Calculated properties

At the ωB97M-V//ωB97X-D3(BJ) level, the gas-phase dissociative ionization e⁻ + Al(OH)(Me-amd)2 → Al(OH)(Me-amd)⁺ + Me-amd + 2 e⁻ (Me-amd: N,N'-dimethylacetamidinato) (remark: not checked against measurements) shows a thermochemical threshold Eth(0 K) of 9.86 eV.

At the CCSD(T)//ωB97X-D3(BJ) level, the gas-phase dissociative electron attachment e⁻ + Rh(dmae) → Rh + dmae⁻ (dmae: 2-dimethylaminoethoxo) (remark: not checked against measurements; a ground state's spin is unsure; an atom's spin-orbit lowering may be too small) shows a thermochemical threshold Eth(0 K) of 1.64 eV.

At the ωB97M-V//ωB97X-D3(BJ) level, the gas-phase ion-pair formation e⁻ + BMe2(dmae) → BMe(dmae)⁺ + CH3⁻ + e⁻ (dmae: 2-dimethylaminoethoxo) (remark: not checked against measurements) shows a thermochemical threshold Eth(0 K) of 7.75 eV.

According to r2SCAN-D4//ωB97X-D3(BJ), the gas-phase dissociative electron attachment e⁻ + NbF5(OMe2) → NbF4(OMe2) + F⁻ (remark: not checked against measurements) has a thermochemical threshold Eth(0 K) of 2.39 eV.

According to r2SCAN-D4//ωB97X-D3(BJ), the gas-phase ion-pair formation e⁻ + MgCp(iPr) → MgCp⁻ + iPr⁺ + e⁻ (remark: not checked against measurements) has a thermochemical threshold Eth(0 K) of 8.57 eV.

According to B2GP-PLYP-D3(BJ)//ωB97X-D3(BJ), the gas-phase ion-pair formation e⁻ + VCpF → VF⁺ + Cp⁻ + e⁻ (remark: not checked against measurements) has a thermochemical threshold Eth(0 K) of 10.12 eV.

According to CCSD(T)//ωB97X-D3(BJ), the gas-phase dissociative ionization e⁻ + Fe(acac) → Fe⁺ + acac + 2 e⁻ (acac: acetylacetonato) (remark: not checked against measurements; a ground state's spin is unsure) has a thermochemical threshold Eth(0 K) of 11.44 eV.

According to B2GP-PLYP-D3(BJ)//ωB97X-D3(BJ), the gas-phase dissociative electron attachment e⁻ + Ni(OH)(hfac) → Ni(hfac) + OH⁻ (hfac: hexafluoroacetylacetonato) (remark: not checked against measurements) has a thermochemical threshold Eth(0 K) of 1.14 eV.

According to CCSD(T)//ωB97X-D3(BJ), the gas-phase dissociative electron attachment e⁻ + Co(CO)3(NO) → Co(CO)3⁻ + NO (remark: not checked against measurements; some of this molecule's thresholds have a large triples correction) has a thermochemical threshold Eth(0 K) of 0.05 eV.

At the ωB97M-V//ωB97X-D3(BJ) level, the gas-phase dissociative ionization e⁻ + V(NtBu)F3 → VF3⁺ + NtBu + 2 e⁻ (remark: not checked against measurements; the double hybrid and the other functionals disagree) shows a thermochemical threshold Eth(0 K) of 13.56 eV.

At the PBE0-D3(BJ)//ωB97X-D3(BJ) level, the gas-phase dissociative ionization e⁻ + VCpF → VF + Cp⁺ + 2 e⁻ (remark: not checked against measurements) shows a thermochemical threshold Eth(0 K) of 12.74 eV.

According to r2SCAN-D4//ωB97X-D3(BJ), the gas-phase dissociative electron attachment e⁻ + Hf(OMe)4(PMe3) → Hf(OMe)4⁻ + PMe3 (remark: not checked against measurements) has a thermochemical threshold Eth(0 K) of 1.12 eV.

At the CCSD(T)//ωB97X-D3(BJ) level, the gas-phase dissociative ionization e⁻ + AlMe(NiPr2) → AlMe⁺ + NiPr2 + 2 e⁻ (remark: not checked against measurements) shows a thermochemical threshold Eth(0 K) of 10.17 eV.

At the ωB97M-V//ωB97X-D3(BJ) level, the gas-phase dissociative ionization e⁻ + Pt(MeCp)Me2(NH2) → Pt(MeCp)Me2⁺ + NH2 + 2 e⁻ (remark: not checked against measurements) shows a thermochemical threshold Eth(0 K) of 8.82 eV.

At the ωB97M-V//ωB97X-D3(BJ) level, the gas-phase dissociative ionization e⁻ + WO(NMe2) → WO + NMe2⁺ (rearranged) + 2 e⁻ (remark: not checked against measurements; a ground state's spin is unsure) shows a thermochemical threshold Eth(0 K) of 9.18 eV.

According to r2SCAN-D4//ωB97X-D3(BJ), the gas-phase dissociative ionization e⁻ + Zr(vinyl)(NMe2)3 → Zr(NMe2)3⁺ + C2H3 + 2 e⁻ (remark: not checked against measurements) has a thermochemical threshold Eth(0 K) of 8.45 eV.

According to r2SCAN-D4//ωB97X-D3(BJ), the gas-phase dissociative electron attachment e⁻ + As(iPr)3 → As(iPr)2 + iPr⁻ (remark: not checked against measurements) has a thermochemical threshold Eth(0 K) of 2.56 eV.

At the B2GP-PLYP-D3(BJ)//ωB97X-D3(BJ) level, the gas-phase dissociative ionization e⁻ + Hf(NMe2)2(OiPr) → Hf(NMe2)(OiPr) + NMe2⁺ (rearranged) + 2 e⁻ (remark: not checked against measurements) shows a thermochemical threshold Eth(0 K) of 9.48 eV.

At the CCSD(T)//ωB97X-D3(BJ) level, the gas-phase dissociative electron attachment e⁻ + Mo(MeCp)(NO) → Mo(NO) + MeCp⁻ (remark: not checked against measurements; some of this molecule's thresholds have a large triples correction; a ground state's spin is unsure; spin-contaminated) shows a thermochemical threshold Eth(0 K) of 2.15 eV.

According to B2GP-PLYP-D3(BJ)//ωB97X-D3(BJ), the gas-phase dissociative electron attachment e⁻ + Hf(SiCl3)(NMe2)3 → Hf(NMe2)3⁻ + SiCl3 (remark: not checked against measurements) has a thermochemical threshold Eth(0 K) of 3.49 eV.

At the ωB97M-V//ωB97X-D3(BJ) level, the gas-phase dissociative ionization e⁻ + SbMe2(NHtBu) → SbMe(NHtBu) + CH3⁺ + 2 e⁻ (remark: not checked against measurements) shows a thermochemical threshold Eth(0 K) of 12.18 eV.

At the B2GP-PLYP-D3(BJ)//ωB97X-D3(BJ) level, the gas-phase dissociative ionization e⁻ + Hf(OMe)4(NMe3) → Hf(OMe)3(NMe3)⁺ + OCH3 + 2 e⁻ (remark: not checked against measurements) shows a thermochemical threshold Eth(0 K) of 8.98 eV.

At the CCSD(T)//ωB97X-D3(BJ) level, the gas-phase dissociative ionization e⁻ + TiCl(NMe2) → TiCl + NMe2⁺ (rearranged) + 2 e⁻ (remark: not checked against measurements) shows a thermochemical threshold Eth(0 K) of 9.56 eV.

At the B2GP-PLYP-D3(BJ)//ωB97X-D3(BJ) level, the gas-phase dissociative electron attachment e⁻ + BCl2(hmds) → BCl(hmds)⁻ (rearranged) + Cl (hmds: bis(trimethylsilyl)amido) (remark: not checked against measurements) shows a thermochemical threshold Eth(0 K) of 2.73 eV.